Computed values

We ran OFR2 on Ni3Ti2 in Cmcm, orthorhombic and found that its density of states within about 0.4 eV of the Fermi energy is 0.760 states/eV per atom.
When a (11-20)-oriented ordered In0.25Al0.75P0.5As0.5 surface in R3m, rhombohedral (6.0 Å film) is calculated with HSE06 hybrid DFT, the electron affinity χ is 4.75 eV.
When a Si dopant on a Ga site (site 6 of 7) in ordered In0.125Ga0.875P0.125Sb0.875 in Cm, monoclinic (1 in 14) is calculated with TASK, the computed widest band gap in the vicinity of the Fermi level is 0.587 eV and the computed occupied-unoccupied gap is 0.000 eV.
We ran SevenNet-l3i5 (machine-learned potential) on a neutral vacant Co site (site 2 of 2) in Co3Ru4Mo in Cmm2, orthorhombic (32-atom cell, from the pure elements) and found that its formation energy is 1.39 eV.